Computed values

In the lab, WO3 (P21/c) shows a density of 7.16 g/cm³ (specific gravity) and a cohesive energy of 2439.8 kJ/mol (enthalpy of atomisation at 298.15 K). When WO3 in Imm2 is calculated with DFT (r2SCAN), the crystallographic density Dx is 7.07 g/cm^3 and the energy of cohesion is 6.43 eV atom⁻¹.
We ran DFT (r2SCAN) on InMg5Sb4 in Cm and found that its crystallographic density Dx is 4.44 g/cm^3, its energy of cohesion is 2.51 eV atom⁻¹ and its N(EF) is 0.117 per eV per atom.
When a neutral vacant Cd site in Al12Cd4BaS21 in Fmm2 is calculated with r2SCAN+rVV10, the ΔM_tot per vacancy is 0.00 μ_B.
We ran DFT (r2SCAN) on a (001)-oriented surface of Ga3Cu2Hf2 in Cmcm and found that its WF is 4.5 eV.